First-principles data

At the PBEsol on HSE06 geometries level, a phosphorus dopant on a nitrogen site adjacent to a beryllium dopant on a gallium site in GaN (charge 0, spin 1/2, about Cs symmetry, nucleus: Ga with 3 N at 1.92 to 1.93 Å and 1 P at 2.25 Å, 2.25 Å from the atom with the most spin) shows a C_Q(⁶⁹Ga) of 7.66 MHz and a Voronoi spin population of the atom of 0.012 electrons.